formula & space group & theory & result \\
\hline
SrAcNpN$_{4}$ & I4mm & r2SCAN & average Bader volume per Sr atom 17.9 Å3; average Bader volume per Ac atom 23.3 Å3; average Bader volume per Np atom 13.5 Å3; average Bader volume per N atom 15.7 Å3 \\
LaFe$_{5}$Ga$_{7}$ & Imm2 & r2SCAN & average Bader volume per La atom 20.2 Å3; average Bader volume per Fe atom 13.2 Å3; average Bader volume per Ga atom 16.0 Å3 \\
Cs2Li3GaO4 & Ibam & r2SCAN & average Bader volume per Cs atom 30.1 Å3; average Bader volume per Li atom 3.0 Å3; average Bader volume per Ga atom 8.9 Å3; average Bader volume per O atom 17.6 Å3 \\
SrThNb2O8 & I-4 & r2SCAN & average Bader volume per Sr atom 15.4 Å3; average Bader volume per Th atom 17.1 Å3; average Bader volume per Nb atom 10.2 Å3; average Bader volume per O atom 14.2 Å3 \\
Ag$_{6}$I$_{5}$Cl & P3m1 & r²SCAN+rVV10 & average Bader volume per Ag atom 21.6 Å3; average Bader volume per I atom 41.3 Å3; average Bader volume per Cl atom 28.8 Å3 \\
cyclopentadienylcesium & Pnma & r²SCAN+rVV10 & average Bader volume per Cs atom 36.6 Å3; average Bader volume per C atom 12.2 Å3; average Bader volume per H atom 7.2 Å3 \\
Hf$_{2}$Fe$_{5}$GeB$_{2}$ & P4/mbm & r2SCAN & average Bader volume per Hf atom 12.2 Å3; average Bader volume per Fe atom 11.7 Å3; average Bader volume per Ge atom 15.6 Å3; average Bader volume per B atom 9.1 Å3 \\
Ba$_{5}$Cr$_{3}$O$_{12}$F & P6$_{3}$ & r²SCAN+U & average Bader volume per Ba atom 24.6 Å3; average Bader volume per Cr atom 7.7 Å3; average Bader volume per O atom 16.8 Å3; average Bader volume per F atom 19.8 Å3 \\